Task: estimate the PBE result for Li2PdCd [Fm-3m].
Answer: min. optical phonon freq. at Γ (imag. as negative) 85.26 1/cm